DFT results

HISS gives a B-on-C substitution in CaLa$_2$CBi (space group P4/mmm, no. 123) (25% B substitution) a DOS near E$_F$ (about ±0.4 eV) of 0.360 states/eV per atom. r²SCAN gives YAuBi$_2$ (space group C2/m, no. 12) a DOS near E$_F$ (about ±0.4 eV) of 0.388 states/eV per atom. r²SCAN predicts that Ta$_2$Ru$_3$Pd$_3$ (space group Pmmm, no. 47) has a DOS near E$_F$ (about ±0.4 eV) of 0.675 states/eV per atom. vdW-DF-cx predicts that MgPtZn (space group F-43m, no. 216) (remark: doubtful) has a DOS near E$_F$ (about ±0.4 eV) of 0.336 states/eV per atom. r²SCAN gives Ba$_3$Zn$_2$Sn$_2$Pb$_2$ (space group Cm, no. 8) a DOS near E$_F$ (about ±0.4 eV) of 0.280 states/eV per atom and an excess enthalpy over a mechanical mixture of C2/m Ba$_3$Zn$_2$Sn$_4$ and C2/m Ba$_3$Zn$_2$Pb$_4$ of 5.741 meV atom⁻¹. PBEsol+D3(BJ) predicts that Cu$_3$SiTe$_4$ (space group I-42m, no. 121) has a DOS near E$_F$ (about ±0.4 eV) of 0.438 states/eV per atom. HLE17 gives a Cr-on-Mo substitution in TaMoN (space group P4/nmm, no. 129) (site fraction 1/8) a DOS near E$_F$ (about ±0.4 eV) of 0.337 states/eV per atom. HSEsol gives Cd substituting for Al (next to 1 Al and 4 Au) in Ba2Au2Al6Si3 (space group I4mm) (1 in 12) a DOS near E$_F$ (about ±0.4 eV) of 0.274 states/eV per atom. OFR2 gives BaCuAlSi$_2$ (space group I-4m2, no. 119) a DOS near E$_F$ (about ±0.4 eV) of 0.243 states/eV per atom. vdW-DF-C09 gives an Ag-on-Au substitution in HfZr$_2$PtAu$_2$Al$_3$ (space group Amm2, no. 38) (25% Ag substitution) a DOS near E$_F$ (about ±0.4 eV) of 0.469 states/eV per atom. PBEsol predicts that a neutral C interstitial in MgLa$_2$CoC (space group P4/mmm, no. 123) (30 atoms/cell) has a DOS near E$_F$ (about ±0.4 eV) of 0.668 states/eV per atom. v2-sregTM gives a Ti-on-Hf substitution (next to 9 Hf, 1 Pd and 4 Pt) in Hf$_4$PtPd (space group P4/mmm, no. 123) (2.78% Ti substitution) a DOS near E$_F$ (about ±0.4 eV) of 0.625 states/eV per atom. HISS gives Mg2Ag3In (space group Cmmm) a DOS near E$_F$ (about ±0.4 eV) of 0.182 states/eV per atom. MS0 predicts that TiCr2 (space group Fd-3m) has a DOS near E$_F$ (about ±0.4 eV) of 0.626 states/eV per atom. r²SCAN predicts that a neutral Ta-site vacancy (site 2 of 2) in MgTa$_4$Rh$_5$ (space group P4/mmm, no. 123) (40 atoms/cell) has a DOS near E$_F$ (about ±0.4 eV) of 0.709 states/eV per atom. PBEsol predicts that a neutral Ca-site vacancy in Ca$_2$Pd$_3$Zn (space group R-3m, no. 166) (24 atoms/cell) has a DOS near E$_F$ (about ±0.4 eV) of 0.356 states/eV per atom. HSE06 gives Cr$_2$NiB$_2$ (space group Immm, no. 71) a DOS near E$_F$ (about ±0.4 eV) of 0.341 states/eV per atom. r²SCAN gives neutral antisite Nb on the Mo sublattice (next to 6 As, 3 Mo and 2 Nb) in NbMo$_3$As$_6$ (space group Cm, no. 8) (30 atoms/cell) a DOS near E$_F$ (about ±0.4 eV) of 0.402 states/eV per atom. BEEF-vdW predicts that a neutral Sr-site vacancy in SrCa$_2$Al (space group P4/mmm, no. 123) (32 atoms/cell) has a DOS near E$_F$ (about ±0.4 eV) of 0.983 states/eV per atom. BEEF-vdW predicts that neutral He in an interstitial position in ordered ScHf$_{0.5}$Zr$_2$Ti$_{0.5}$ (space group P4/mmm, no. 123) (32 atoms/cell) has a DOS near E$_F$ (about ±0.4 eV) of 1.421 states/eV per atom. PBEsol gives a neutral C-site vacancy (site 2 of 5) in Zr$_3$TiMoC$_5$ (space group Cm, no. 8) (30 atoms/cell) a DOS near E$_F$ (about ±0.4 eV) of 0.333 states/eV per atom. r²SCAN gives neutral N in an interstitial position in VNi$_2$Ga (space group P6$_3$/mmc, no. 194) (32 atoms/cell) a DOS near E$_F$ (about ±0.4 eV) of 0.673 states/eV per atom. r²SCAN predicts that a neutral Br-site vacancy (site 3 of 4) in a sheet of Nb$_3$Br$_8$ (33 atoms/cell) has a DOS near E$_F$ (about ±0.4 eV) of 0.265 states/eV per atom. OFR2 gives linzhiite (FeSi$_2$) a DOS near E$_F$ (about ±0.4 eV) of 0.414 states/eV per atom.